Nb<sub>2</sub>MoO<sub>6</sub>(SO<sub>4</sub>)<sub>2</sub> in R-3 by r2SCAN+rVV10 -> shear modulus 39 GPa, Young's modulus 92 GPa
kagome metal CsTi<sub>3</sub>Bi<sub>5</sub> by r2SCAN+rVV10 -> shear modulus 18 GPa, Young's modulus 45 GPa
Mn<sub>2</sub>SiB<sub>2</sub> in Cmmm by r²SCAN -> shear modulus 128 GPa, Young's modulus 309 GPa
TiV<sub>2</sub>C<sub>2</sub> in R-3m by r²SCAN -> shear modulus 140 GPa, Young's modulus 351 GPa
Cu<sub>2</sub>WO<sub>4</sub> in C2/c by r²SCAN -> shear modulus 33 GPa, Young's modulus 88 GPa
Ho4IrAl in F-43m by r²SCAN -> shear modulus 34 GPa, Young's modulus 88 GPa
Nb<sub>3</sub>Ga<sub>2</sub>B<sub>4</sub> in Immm by r²SCAN -> shear modulus 136 GPa, Young's modulus 336 GPa
AcAsS in P2<sub>1</sub>/m by r²SCAN -> shear modulus 40 GPa, Young's modulus 100 GPa
Zr3CuS in Cmcm by r²SCAN -> shear modulus 42 GPa, Young's modulus 114 GPa
Sc<sub>8</sub>C<sub>5</sub>F<sub>3</sub> in P-4m2 by GGA-PBEsol -> shear modulus 101 GPa, Young's modulus 242 GPa
Cs2ZrTe3O12 in R-3m by r²SCAN -> shear modulus 85 GPa, Young's modulus 207 GPa
Ti<sub>3</sub>Fe<sub>2</sub>Co<sub>4</sub>GaGe<sub>2</sub> in P3m1 by r²SCAN -> shear modulus 108 GPa, Young's modulus 271 GPa